formula & system & functional & remark & result \\
\hline
H/Ge(110) (H-capped everywhere but the reacting site) & band of the antisymmetric P-H stretch of PH2 bonded to Ge (one mode per cell) at the reacting site after the step PH3(g) → PH2* + H* (at two bonded surface atoms (bare Ge and bare Ge)), simulation cell of 1.4 nm² & GGA-PBEsol & not checked against measurements; the product may have lower forms & IR band intensity per simulation cell (electric field along the surface normal) 0.0 km/mol \\
Pt substituting for one Ir atom at a depth of 2.3 Å in Al/Ir-terminated IrAl(110) & - & rev-vdW-DF2 & - & height h of Pt above the top atoms of the bare surface -2.32 Å; off-center displacement of Pt 0.02 Å; Pt–Al NN distance 2.58 Å; Pt–Ir NN distance 2.97 Å; Bader charge on Pt -1.67 e; maximal displacement magnitude among host atoms 0.09 Å \\
isolated Y⁰–Sb⁰ atom pair & lowest state found, impact parameter b = 0, vs. E$_{cm}$ & scalar-relativistic LDA & not checked against measurements & closest-approach distance at 1000 eV 0.698 Å; closest-approach distance at 3000 eV 0.4921 Å \\
isolated P⁰–Br⁰ atom pair & unrestricted formalism, lowest electronic state obtained & scalar-relativistic PBE0 & unlike r2SCAN's & N$_α$ − N$_β$ at R = 0.6 Å 2 \\